We ran GGA-PBEsol on Ta2VC2Si in I4mm and found that its frequency of the lowest Γ-point optical mode (negative values denote imaginary frequencies) is 93.47 cm^-1, its phonon-limited in-plane resistivity ρab at 300 K is 74.03 uOhm cm, its phonon resistivity ρph parallel to c at T = 300 K is 1086 uOhm cm, its electron-phonon coupling parameter is 0.970 and its electronic MFP λe (T = 300 K) is 3.190 nm.